At the r2SCAN level, Na2ZrS3 (C2/m, monoclinic) shows an electron polaron level below the CBM of 0.76 eV, an energy gain on self-trapping of an excess electron of 0.17 eV and a self-trapping energy EST of an electron polaron on a metal or metalloid atom of 0.17 eV. At the r2SCAN level, Ti3SnO8 (Immm, orthorhombic) shows an electron polaron level below the CBM of 0.82 eV, an energy gain on self-trapping of an excess electron of 0.13 eV and a self-trapping energy EST of an electron polaron on a metal or metalloid atom of 0.13 eV.